Calculated properties

formula; system; functional; remark; zero-point energy correction [eV]
gaseous Si(OMe)3(acac)⁻; doublet, anion of: (acetylacetonato)trimethoxysilane; ωB97X-D3(BJ); -; 6.565
gaseous NbF5(SMe2)⁺; doublet, in loosely held pieces, cation of: (dimethyl sulfide)pentafluoroniobium; ωB97X-D3(BJ); -; 2.390
gaseous PH2(NiPr2); name: (diisopropylamino)phosphine; ωB97X-D3(BJ); -; 5.849
gaseous SeMe(NEt2)⁺; doublet, cation of: (diethylamido)(methyl)selenium; ωB97X-D3(BJ); the ion is at best metastable; 4.859
gaseous Sb(OH)(OiPr)2; name: hydroxodiisopropoxoantimony; ωB97X-D3(BJ); -; 5.741
gaseous Nb(iPr)F4⁻; doublet, anion of: tetrafluoro(isopropyl)niobium; ωB97X-D3(BJ); -; 2.724
gaseous AlMe2(hmds); name: (bis(trimethylsilyl)amido)dimethylaluminium; ωB97X-D3(BJ); -; 8.210
gaseous As(NEtMe)2(OH); name: bis(ethylmethylamino)(hydroxy)arsine; ωB97X-D3(BJ); -; 6.460
gaseous Co(CF3)(CO)3; name: tricarbonyl(trifluoromethyl)cobalt; ωB97X-D3(BJ); a ground state's spin is unsure; 1.057
gaseous PdH(hfac); name: (hexafluoroacetylacetonato)hydridopalladium; ωB97X-D3(BJ); -; 2.080